MgAg2Zn (Fm-3m) (averaged over orientations, single crystal with fully diffuse surfaces) was studied in r2SCAN + a Boltzmann size-effect model (remark: not checked against measurements; its bulk resistivity comes from a calculation that missed its lab check), where its electrical resistivity as a 5 nm thin film at 295 K equals 12.6 uOhm cm, its electrical resistivity as a 10 nm thin film at 295 K equals 8.88 uOhm cm, its electrical resistivity as a 20 nm thin film at 295 K equals 6.81 uOhm cm and its electrical resistivity as a 50 nm thin film at 295 K equals 5.50 uOhm cm. Within HSE06 on r2SCAN geometries, an In atom (bonded to 5 O; 3.41 Å from the defect) at an O vacancy (charge +2; the missing O was bonded to 2 In and 1 Ga; nearest metals Ga at 2.2 Å, In at 2.5 Å, In at 2.6 Å, Ga at 3.1 Å and In at 3.4 Å) in amorphous phase of In-Ga-Zn-O with 1:4:1 cation stoichiometry (remark: such values missed their lab check, which had only other elements; a learned potential made the glass; the sign means little, as η is near 1) is found to have a quadrupole coupling constant C_Q of ¹¹⁵In of -174 MHz. Within optB86b-vdW on r2SCAN geometries, Li solute in MoSi2 (I4/mmm) (Δμ_i ≤ 0 and vacancy E_f ≥ 0 as the only bounds on the rich limits, no limits from other compounds) (remark: the same calculation in r2SCAN missed its lab check; may not be converged with the cell's size; this route is in doubt) is found to have an equilibrium activation energy for diffusion by the Si vacancy mechanism, relative to its most stable site (Mo-rich limit) of 2.51 eV and an equilibrium activation energy Q for diffusion via Si vacancies in the Si-rich limit, measured from its lowest-energy site of 3.20 eV. Within HSE06 ΔSCF on r2SCAN geometries, the N–Si complex (NAs–SiGa) in zinc-blende GaAs (charge -1, atom: N with 1 Si at 1.72 Å and 2 Ga at 1.96 to 1.97 Å, part of the defect) (remark: such values missed their lab check; one k-point can split like atoms by about 0.3 eV) is found to have a ΔE_B(N 1s) relative to N_As (q = 0) of -1.22 eV. Within r2SCAN+rVV10, Pca2₁ Hf0.5Zr0.5O2 with 6.25% La on cation sites, compensated by vacancies on 1.56% of O sites ((001) film, biaxial strain ε = -3%, one quasi-random cation arrangement in a Hf15Zr15La2O63 cell) is found to have a V/N_cation of 32.87 Å³, a ⟨δ_polar⟩ of the anions from fluorite sites of 0.310 Å and a σ_∥ (mean in-plane stress, tensile positive) of -13.3 GPa. Ge (Fd-3m) (under (111)[-1-12] shear, all other stress components relaxed) was studied in r2SCAN (remark: not checked against measurements; approximate; only a few wavevectors were tested), where its ideal strength (true stress, limited by elastic instability) equals 9.54 GPa and its engineering shear strain at the onset of instability equals 23.4 %. the gas-phase dissociation BMe(PH3) → B(PH3) + CH3 was studied in B2GP-PLYP-D3(BJ)//ωB97X-D3(BJ) (remark: not checked against measurements; a ground state's spin is unsure), where its D_0 equals 3.68 eV. Within RPBE//r2SCAN+rVV10, the reaction SiH3CH3(g) → SiH3* + CH3* (dissociative adsorption) at neighbouring atoms of two dimers in one row (bare Si and bare Si) on otherwise H-covered Si(001)-2×1 (2.36 nm² cell) (remark: not checked against measurements) is found to have a ΔE_ads before reaction (negative if bound) of 0.09 eV and an energy of the product relative to the separated reactants of -1.97 eV.